With DFT-r2SCAN, we obtain for a neutral Ni vacancy in SrNi2P2 (space group I4/mmm) (Ni-rich) a defect formation energy (no ionic relaxation) of 1.45 eV and a change in net magnetisation of 0.0 μB.
With r²SCAN+rVV10, we obtain for the point defect v_Te^0 in Hg4ZnTe5 (space group R3m) (Wyckoff 3a, (x, y, z) = (0, 0, 0.95), Te-rich chemical potentials) (remark: ends as Hg on Te's site beside a vacancy of Hg) a defect formation energy (no ionic relaxation) of 3.03 eV.
With DFT-r2SCAN, we obtain for the point defect v_Ca^0 in gittinsite (CaZrSi2O7) (Ca-rich limit) a defect formation energy (no ionic relaxation) of 12.19 eV and a change in net magnetisation of 2 μB.
Calculations on the point defect v_Ni^0 in full-Heusler Ni2ZrSn (Ni-rich limit) with DFT-r2SCAN yield a defect formation energy (no ionic relaxation) of 0.25 eV and a change in net magnetisation of 0.0 μB.